MoWSSe3 [P3m1], +3% uniaxial strain along [0001], other dimensions held by GFN1-xTB (tight binding) (remark: doubtful: it relaxed to a cell whose proportions differ from the given one's by over 8%) → harmonic mean of the directional hole effective masses 1.115 m_0, energy difference ΔE with respect to the unstrained lattice 3.664 meV atom⁻¹, uniaxial tensile stress (negative in compression) 1.896 GPa
monoclinic ordered Mg0.375Zn0.625O [Cm], ε_biax = -0.75% in the (100) plane by DFT-PBEsol → harmonic mean of the directional hole effective masses 0.713 m_0, energy difference ΔE with respect to the unstrained lattice 0.947 meV atom⁻¹, avg. in-plane stress (+ = tension) -1.565 GPa
Al2B2N3As [Pmm2] by mBJ → harmonic mean of the directional hole effective masses 1.759 m_0
Sr2TiZrO6 [P4/mmm] by DFT-PBEsol (remark: doubtful) → harmonic mean of the directional hole effective masses 1.259 m_0
tetragonal Rb2FCl [P4/mmm] by PBE+D3(BJ) (remark: doubtful) → harmonic mean of the directional hole effective masses 4.545 m_0
monoclinic HgZnCd2Mg2Te6 [C2], ε_biax = -1% in the (100) plane by DFT (LDA) → harmonic mean of the directional hole effective masses 0.197 m_0, energy difference ΔE with respect to the unstrained lattice 0.904 meV atom⁻¹, avg. in-plane stress (+ = tension) -0.453 GPa
fluorite TiO2 [Fm-3m] by DFT-r2SCAN → harmonic mean of the directional hole effective masses 0.571 m_0, modulus of rigidity (Hill average) 95.42 GPa, Hill Young's modulus EH 256.6 GPa, second-order elastic constant C11 652.3 GPa, second-order elastic constant C12 86.19 GPa; vs experiment: TiO2 (anatase, I41/amd): hole mass 0.8 m_e (298 K); TiO2 (rutile, P42/mnm): shear modulus 111 GPa; TiO2 (tetragonal): Young's modulus 283 GPa
trigonal AlGaInAs3 [P3m1] by revPBE+D3(BJ) → harmonic mean of the directional hole effective masses 0.084 m_0